Computed values

Formula, Space group, Case, Method, Result
Zr₄RuPd, P4/mmm, "neutral Pd antisite on the Ru site (PdRu), supercell size: 24 atoms", DFT-HSE06, density of states within about 0.4 eV of the Fermi energy 0.591 states/eV per atom
PbFAt, P4/nmm, "sheet, 1 layer", rev-vdW-DF2, E_form -1.5 eV per atom
Sr4RuFe3O12, P4/mmm, "neutral Fe vacancy (site 1 of 3), 40-atom cell", optPBE-vdW, largest atomic spin magnetic moment 2.652 Bohr magnetons
U2Ni2In, P4/mbm, "Mg substituting for In, 1 in 6", DFT-PBEsol, lattice parameter along the a axis 7.474 angstrom; unit cell dimension c 3.243 angstrom; average distance from the dopant site to its 14 nearest neighbors 3.120 angstrom; volume change per atom -0.544 %